First-principles data

Formula; Space group; System; Theory; Result
cubic GaSb; -; +1.5% uniaxial deformation along [110], cell otherwise fixed; PET-MAD-S 1.6 (machine-learned potential); "strain energy per atom 1.774 meV/atom; σ (uniaxial, tension positive) 1.322 GPa"
Li2ClF; P4/mmm; +3% uniaxial strain along [100], other dimensions held; PBE+D3(BJ); "strain energy per atom 3.163 meV/atom; σ (uniaxial, tension positive) 2.585 GPa"
MoReS2Te2; Imm2; (010) in-plane biaxial strain of +2%, no out-of-plane cell relaxation; GGA-PBEsol; "strain energy per atom 8.615 meV/atom; mean biaxial stress (tension positive) 3.107 GPa"
Mn2SeTe; P-6m2; +1.2% biaxial strain in the (0001) plane; PET-OMat-S (machine-learned potential); "strain energy per atom 1.280 meV/atom; mean biaxial stress (tension positive) 0.711 GPa"